Simulation summary

crystal; symmetry; method; result
Pd2Au3Al2; C2/m; r2SCAN; "Pd 4d electron count per atom (filled states) 9.4; Pd 4d-band center vs. EF (occupied states) -3.28 eV; Au 5d electron count per atom (filled states) 9.7; Au 5d-band center vs. EF (occupied states) -5.08 eV; Al 3p electron count per atom (filled states) 2.3; Al 3p-band center vs. EF (occupied states) -4.37 eV"
lead titanate; R-3; HSE06; "theoretical minimum direct energy gap 3.78 eV; theoretical energy gap including spin-orbit interaction 3.06 eV; theoretical minimum direct band gap with spin-orbit coupling 3.47 eV"